First-principles data

diamond cubic elemental silicon (space group Fd-3m, no. 227), substitutional Mg dopant, charge 0, spin 1, about C3v symmetry, nucleus: Si with 4 Si at 2.35 to 2.36 Å, 5.81 Å from the atom with the most spin, mean of 6 alike / HSE06 / site spin magnetisation (Voronoi-cell integration) 0.015 electrons / atomic s spin population ρs (PAW sphere) 0.001 electrons / local p-channel spin population (PAW-sphere projection) 0.006 electrons / Nd↑ − Nd↓ in the atom's PAW sphere 0.001 electrons